Computed values

Crystal  Case  Theory  Remark  Result
the reaction CH2N* → CH2* + N* on Si-terminated tetragonal MoSi2(112)  -  r²SCAN+rVV10//rev-vdW-DF2  not checked against measurements; the surface itself rearranges  ΔE_r (each adsorbed species calculated separately) -0.61 eV
reaction of adsorbed Al(CH3)2 with adsorbed MoO2I2 to form adsorbed Al(CH3)2I and MoO2I on Mo(321)  -  RPBE//rev-vdW-DF2  this method puts whole depositions too far uphill  ΔE_r (each adsorbed species calculated separately) 0.62 eV
reaction TaBr5* + AlI3* → AlBrI3* + TaBr4* on the Al-terminated Al3Ta(110) surface  -  optB88-vdW//rev-vdW-DF2  this method puts whole depositions too far uphill; a bond is so stretched that an adsorbate may be little more than its pieces  ΔE_r (each adsorbed species calculated separately) -0.55 eV
(0001) surface of wurtzite CoO bearing 5.7 bridging OH groups per square nanometre, representing cobalt native oxide  reaction HfCl4 → HfCl3* + Cl* at a full inhibitor layer of aniline (bound by aniline + OH* → C6H6N* + H2O; 3.6 per nm²), 1.40 nm² supercell  HSE06-D3(BJ)//r²SCAN+rVV10  not checked against measurements; other bonds change too  energy of the adsorbed products relative to the separated reactants -3.39 eV
clean Ru(0001) surface  reaction [C4H9N]H* + HfCp(NMe2)3 → [C4H9N]Hf(C5H5)(NMe2)2* + HNMe2 (HfCp(NMe2)3 = (cyclopentadienyl)tris(dimethylamido)hafnium) at a full inhibitor layer of butylamine (bound by BuNH2 → C4H10N* + ½ H2; 2.5 per nm²), 1.57 nm² supercell  optB88-vdW//r²SCAN+rVV10  not checked against measurements; the separated products may be too high  ΔE_r for non-interacting reactants going to non-interacting products 0.10 eV
CH3CH(ads) → CH2CH(ads) + H(ads) on Al-terminated θ-phase CuAl2(001)  -  r²SCAN+rVV10//rev-vdW-DF2  not checked against measurements  ΔE_r (each adsorbed species calculated separately) 0.34 eV
amorphous Si3N4 with 4.3 F and 4.3 NH per nm²  etch step (*N)2SiF2 + CHF3(g) → (*N)SiF3 + *N(CHF2) (CHF3 breaking the Si-N back bond; once the site has reacted with 1 HF), at the Si that starts bonded to F at 1.58, F at 1.58, N at 1.72 and N at 1.74 Å, whose 1.72 Å bond breaks, 1.16 nm² cell  r²SCAN+rVV10  not checked against measurements; its edge-sharing tetrahedra may be unusually reactive; one patch of a glass that a learned potential made; one site of one small amorphous model; the surface is metastable, as it has a lower form  product energy relative to the separated reactants -0.80 eV
reaction TiI* → Ti* + I* on Si-terminated C54-TiSi2(111) precovered with 8.8 Si per nm²  surface cell area 1.36 nm²  r²SCAN+rVV10//rev-vdW-DF2  this method puts whole depositions too far uphill  ΔE_r (each adsorbed species calculated separately) 0.71 eV
reaction Ni(Cp)* → Ni(cyclo[CCHCHCHCH])* + H* on Si-terminated NiSi2(111)  -  rev-vdW-DF2  this method puts whole depositions too far uphill  ΔE_r (each adsorbed species calculated separately) 0.12 eV
hydroxylated monoclinic ZrO2(-111), with 4.5 bridging OH per nm²  reaction O-H* + Mo(NMe2)4 → O-Mo(NMe2)3* + HNMe2 (Mo(NMe2)4 = tetrakis(dimethylamido)molybdenum), 1.33 nm² cell  HSE06-D3(BJ)//r²SCAN+rVV10  not checked against measurements  ΔE_r for non-interacting reactants going to non-interacting products -1.63 eV; overall reaction energy, separated reactants to separated products (annealed surface) -1.86 eV
C–H bond cleavage in adsorbed 1,3-cyclohexadiene to give cyclo[CH2CHCHCHCHCH]* and H* on Ir(111)  chd: 1,3-cyclohexadiene  rev-vdW-DF2  not checked against measurements  ΔE_r (each adsorbed species calculated separately) -0.48 eV
the reaction CH2CH* → CH2* + CH* on Al/Sc-terminated Al3Sc(111)  -  RPBE//rev-vdW-DF2  not checked against measurements  ΔE_r (each adsorbed species calculated separately) -0.21 eV
the reaction cyclo[C(O)CCHCHCHCCH2CH2]* → CCHCHCHCCH2CH2CO* on Rh(211)  -  RPBE//rev-vdW-DF2  not checked against measurements  ΔE_r (each adsorbed species calculated separately) -0.66 eV
a-SiO2 with an OH site density of 4.1 sites/nm²  reaction WF6 → WF5* + F* at a full inhibitor layer of (dimethylamino)trimethylsilane (bound by SiMe3(NMe2) + H* → SiC3H9* + C2H7N; 2.8 per nm²), 1.45 nm² supercell  optB88-vdW//r²SCAN+rVV10  not checked against measurements; one patch of a glass that a learned potential made; the slab has a lower form  energy of the adsorbed products relative to the separated reactants 0.53 eV
Si(111) with every top Si atom bearing a single H  etch step (*Si)2SiBr2 + Br2(g) → (*Si)SiBr3 + *SiBr (Br2 breaking the Si-Si back bond; once the site has reacted with 1 HBr), 1.15 nm² surface cell  ωB97M-V//r²SCAN+rVV10  not checked against measurements; a ligand bridges two atoms, which the equation doesn't show; other bonds change too  reaction energy relative to the separated reactants 0.05 eV
CCHCHCHC* → CCHCHCC* + H* on O-precovered Al/Ni-terminated NiAl(110) (8.5 O/nm²)  surface cell area 0.94 nm²  rev-vdW-DF2  not checked against measurements; the layer rearranges into a higher form than its reference, and a lower one may exist  ΔE_r (each adsorbed species calculated separately) 1.35 eV
a-HfO2 with an OH site density of 6.7 sites/nm²  reaction [C2H5S]* + Hf(NMe2)4 → NMe2* + [C2H5S]Hf(NMe2)3 (Hf(NMe2)4 = tetrakis(dimethylamido)hafnium) at a full inhibitor layer of ethanethiol (bound by EtSH + OH* → C2H5S* + H2O; 3.3 per nm²), 1.19 nm² supercell  r²SCAN+rVV10  not checked against measurements; one patch of a glass that a learned potential made  ΔE_r for non-interacting reactants going to non-interacting products 0.17 eV
transfer of one CH3CH(CH3)O ligand from adsorbed Al(CH3CH(CH3)O)(C2H5) to the Al-terminated γ-TiAl(110) surface to leave adsorbed Al(C2H5)  -  RPBE//rev-vdW-DF2  this method puts whole depositions too far uphill  ΔE_r (each adsorbed species calculated separately) 0.15 eV
splitting of surface-bound Mo(NH)I2 into surface-bound MoNI2 and one hydrogen adatom on the (001) face of beta-Mo2N terminated by molybdenum and nitrogen  -  RPBE//rev-vdW-DF2  this method puts whole depositions too far uphill; the program warned about an electronic state  ΔE_r (each adsorbed species calculated separately) 0.19 eV
dissociation of adsorbed CH3C(C)CH2 into CH3C(C)CH* and H* on Al-terminated Al3Ti(110)  -  rev-vdW-DF2  not checked against measurements  ΔE_r (each adsorbed species calculated separately) 0.11 eV
SiN:H (amorphous, H content 20 at.%, model Si44N62H26)  reaction Si-N + NH3 → Si-NH2 + H-N of one molecule with one Si-N bond, one reaction site chosen for its low-lying saddle point, scissile bond 1.78 Å, target Si with a first shell of 1 H and 3 N, leaving N shared by 3 Si at 107° and 120° to the scissile bond  r²SCAN+rVV10  this method missed its lab check on reaction energies; the glass is a bond-switching model  reaction energy ΔE referenced to the isolated molecule and the bare glass, negative if favorable -0.77 eV
Si0.5Ge0.5(100)-(2×1), with one H on each dimer atom  reaction Ge-H* + Hf(NMe2)4 → Ge-Hf(NMe2)3* + HNMe2 (Hf(NMe2)4 = tetrakis(dimethylamido)hafnium), 1.22 nm² cell  ωB97M-V//r²SCAN+rVV10  not checked against measurements; one random arrangement of the alloy  energy of the adsorbed products relative to the separated reactants -1.16 eV; ΔE_r for non-interacting reactants going to non-interacting products -0.43 eV; overall reaction energy, separated reactants to separated products (annealed surface) -0.55 eV; desorption energy of the gaseous by-product 0.73 eV
Al(111) + 0.9 F nm⁻² (terrace)  etch step *AlF2 + *F → AlF3(g) (the Al is an adatom, and takes F from the terrace), 1.10 nm² surface cell  rev-vdW-DF2//r²SCAN+rVV10  not checked against measurements  ΔE_r for forming the separated products 0.68 eV; reaction energy excluding product desorption -0.72 eV; product desorption energy 1.40 eV
clean GaN(0001) with N adatoms  reaction 2 N (adatoms) → N2(g) (desorption of a group V dimer) at two adatoms in neighbouring hollows (bare N and bare N), not counting the cost of moving one adatom there from the 2×2 pattern, 1.05 nm² cell  r²SCAN+rVV10  not checked against measurements  ΔE to the non-interacting products (reaction energy) 0.15 eV
the reaction CHNC(CH3)NC* + O* → CNC(CH3)NC* + OH* on Ni(111)  -  r²SCAN+rVV10//rev-vdW-DF2  not checked against measurements  ΔE_r (each adsorbed species calculated separately) -0.66 eV
reaction Ti(Cp)* → Ti* + (Cp)* on N/Ti-terminated TiN(100)  -  RPBE//rev-vdW-DF2  this method puts whole depositions too far uphill  ΔE_r (each adsorbed species calculated separately) 2.39 eV
clean Cu(111) surface  reaction hexyne → C6H9* + H* (by C-H scission; hexyne = 3-hexyne), 0.88 nm² supercell  rev-vdW-DF2//r²SCAN+rVV10  not checked against measurements  adsorbed-product state energy with respect to the isolated reactants (with annealing of the surface) -0.74 eV
decomposition of adsorbed SiH2I to adsorbed SiH2 and adsorbed I on silicon-terminated TiSi(210) (indexed with b < c < a)  -  rev-vdW-DF2  not checked against measurements  ΔE_r (each adsorbed species calculated separately) -0.07 eV
decomposition SiH2F* → SiH2* + F* over MnP-structured RhSi (011), Si termination, axes b < a < c  -  rev-vdW-DF2  not checked against measurements  ΔE_r (each adsorbed species calculated separately) -0.22 eV
Re(0001) + 1.0 Cl nm⁻² (terrace)  etch step *Re + *Cl → ReCl(g) (the Re is an adatom, and takes Cl from the terrace), 1.05 nm² surface cell  RPBE//r²SCAN+rVV10  not checked against measurements  reaction energy excluding product desorption -0.64 eV
hydrogenated amorphous silicon carbon nitride (SiCN:H) with 39 at.% H (model composition Si36N22C28H54)  reaction Si-N + HCl → Si-Cl + H-N of one molecule with one Si-N bond, lowest-lying among such bonds considered  r²SCAN+rVV10  this method missed its lab check on reaction energies; the glass is a bond-switching model  reaction energy ΔE referenced to the isolated molecule and the bare glass, negative if favorable -1.70 eV
the reaction IrF6* + AlH2* → IrF5* + AlH2F* on Al/Ir-terminated IrAl(110)  -  RPBE//rev-vdW-DF2  this method puts whole depositions too far uphill; the surface itself rearranges; a bond is so stretched that an adsorbate may be little more than its pieces  ΔE_r (each adsorbed species calculated separately) -3.73 eV